Simulation summary

Cl-terminated Si(111), reaction H(g) + Cl* → HCl(g) (abstraction by a radical) at a surface Si atom, surface cell area 1.15 nm² / transition-state theory on HSE06-D3(BJ)//r²SCAN+rVV10 (remark: r2SCAN+rVV10 missed its lab check on barriers) / log10 of the rate of crossing the barrier in s⁻¹ (from the gas at 1 Torr, per free site, 400 °C) 3.5 / log10 of the rate of crossing the barrier in s⁻¹ (from the gas at 1 Torr, per free site, 600 °C) 4.2 / log10 of the rate of crossing the barrier in s⁻¹ (from the gas at 1 Torr, per free site, 800 °C) 4.6 / log10 of the rate of crossing the barrier in s⁻¹ (from the gas at 1 Torr, per free site, 1000 °C) 4.8